First-principles data

r²SCAN predicts that trigonal FrNaHgF6 in P312 has a m* of holes parallel to the (001) plane of 33 mₑ.
r²SCAN predicts that olshanskyite (Ca2[B3O3(OH)6](OH)·3H2O) has a hole effective mass along a direction 2° from [111] of 9.1 mₑ and a hole effective mass along a direction 4° from [1−10] of 20 mₑ.
r²SCAN gives rhombohedral Rb2RuTe3O12 in R-3m a m* of holes parallel to the (001) plane of 6.4 mₑ and a m*h,∥c of 17 mₑ.
r²SCAN gives orthorhombic BaCuO2 in Cmcm a m*h,∥c of 6.2 mₑ and a hole effective mass along a of 12 mₑ.
r²SCAN gives orthorhombic Ba3WO5Cl2 in Cmcm a hole effective mass along a of 1.5 mₑ and a m*h,∥c of 2.1 mₑ.
r2SCAN+rVV10 predicts that monoclinic CsRhP2S7 in C2 has a hole mass 4° off the a-axis of 2.2 mₑ, a hole effective mass at 4° from the normal to the ab plane of 4.7 mₑ and a hole effective mass along b of 6.9 mₑ.
r2SCAN+U predicts that rhombohedral CoReF6 in R-3 has a m* of holes parallel to the (001) plane of 16 mₑ and a m*h,∥c of 12 mₑ.
r²SCAN predicts that tetragonal KSrAsO4·8H2O in I41md has a m*h,∥c of 10 mₑ.
r2SCAN+rVV10 gives orthorhombic Cs2NaCaCl5 in Cmc21 a hole effective mass along a of 11 mₑ and a hole effective mass along b of 13 mₑ.
r2SCAN+U predicts that monoclinic Mn2AsPO7 in Cm has a hole effective mass along a direction 5° from [101] of 6.7 mₑ and a hole effective mass at 21 degrees from the crystallographic c direction of 14 mₑ.
r2SCAN+rVV10 predicts that trigonal YCl3 in P-31c has a m* of holes parallel to the (001) plane of 4.4 mₑ and a m*h,∥c of 0.91 mₑ.
r2SCAN+rVV10 gives MnSb2Te4 in C2/m a hole effective mass along b of 0.41 mₑ, a hole mass 5° off the a-axis of 0.93 mₑ and a hole effective mass at 5° from the normal to the ab plane of 3.3 mₑ.
r2SCAN+rVV10 predicts that rhombohedral CsLaZn2Cl8 in R-3 has a m* of holes parallel to the (001) plane of 6.6 mₑ.
r2SCAN+rVV10 predicts that orthorhombic Ga5As3Se3 in Pmm2 has a hole effective mass along a of 0.33 mₑ and a m*h,∥c of 2.2 mₑ.
r2SCAN+rVV10 gives triclinic C12H32Cl2CuN4O8 in P-1 a hole effective mass at 16° from the normal to the ab plane of 17 mₑ.
r2SCAN+rVV10 gives monoclinic C15H14FNO4 in Pc a m*h,∥c of 4.5 mₑ and a hole effective mass along b of 18 mₑ.